According to CCSD(T) (PySCF, jul-cc-pV(D+d)Z), the insertion reaction SnHF + H₃Si–F → H₃Si–SnHF–F has a prereactive complex binding energy of 39.68 kJ mol⁻¹, an insertion barrier relative to separated reactants of 95.81 kJ mol⁻¹ and an energy of reaction of 6.12 kJ mol⁻¹.